First-principles data

formula  space group  system  method  defect formation energy [eV]
MgBeSi2As4  I-4  neutral Mg-on-Be antisite, 64-atom cell, from the pure elements  r2SCAN  -0.6
WMo2VSe8  Pmm2  neutral Se vacancy (next to 2 Mo and 1 V), 24-atom cell, from the pure elements  rVV10  2.6
IrPdCuGa  F-43m  neutral Ga vacancy, 32-atom cell, from the pure elements  PBEsol  3.6
rhombohedral Ba2Mg17  R-3m, No. 166  neutral barium vacancy defect, 38-atom cell, Ba-rich  PBEsol  2.8